Simulation summary

crystal & symmetry & case & theory & remark & electron affinity χ [eV] \\
\hline
NaCN4H3O & Pmma & two-dimensional (2D) nanosheet, 2 ML & LDA & - & 2.3 \\
RaGa2Br6 & R3 & sheet, 4 layers & rVV10 & doubtful & 4.2 \\
InAl4PSb4 (100) surface & I-4 & 14.4-Å-thick slab & HSEsol & - & 4.4 \\
Ga2BiSbO8 (010) surface & Cmmm & 10.0-Å-thick slab & PBEsol+D3(BJ) & - & 7.2 \\
MnPbTeO6 (11-20) surface & P312 & 5.1-Å-thick slab & HSE06 & not the ground state & 4.9 \\
pyroxene-type BiGaO3 (001) surface & - & 19.8-Å-thick slab & HISS & - & 2.3 \\
CdZn2S3 (10-10) surface & P31m & 17.5-Å-thick slab & r²SCAN+D3(BJ)-ATM & - & 3.7 \\
GaAl4As2Sb3 (010) surface & Cm & 6.3-Å-thick slab & r2SCAN & - & 4.8 \\
GaTe & R-3m & sheet, 1 layer & HSE06+D3 & - & 3.5 \\
LiCN4H2O & - & Si substituting for C in a sheet, 1 in 4 & PBEsol & doubtful: the cell isn't fully relaxed & 2.2 \\
Sr2HgAsSb & Cmc21 & (100) surface, 4.6 Å film & PBEsol & - & 3.2 \\
CaMgGe & P4/nmm & (001) surface, 14.6 Å film & r2SCAN & - & 1.7 \\